First-principles data

## hexagonal TaNbN2(10-12) slab in P63mc
DFT (r2SCAN) results
surface energy per unit area: 2.84 J/m2

## Tc2MnPd3 in P-62m
DFT (r2SCAN) results
mass per unit volume: 10.94 g cm⁻³
ΔE vs. competing phases: 290 meV/atom
cohesive energy E_c: 4.65 eV atom⁻¹
DOS at the Fermi level: 0.86 per eV per atom

## orthorhombic RbNbTeO6 in Imma
DFT (r2SCAN) results
net magnetization: 0.00 μB per atom

## orthorhombic ScHf2ZrN5(132) slab in Cmcm
DFT (r2SCAN) results
surface energy per unit area: 1.79 J/m2